Calculated properties

We ran RPBE-D3//r2SCAN+rVV10 on MoO₂Cl₂ adsorbed on H-terminated Si(110), with one H on each top Si atom (coverage 0.80 per nm², reacted: MoO2HCl2 (with H from the surface, on Si)) (remark: not checked against measurements; other products may be lower) and found that its energy change on reactive adsorption of the gas-phase molecule (negative if exothermic) is -0.38 eV.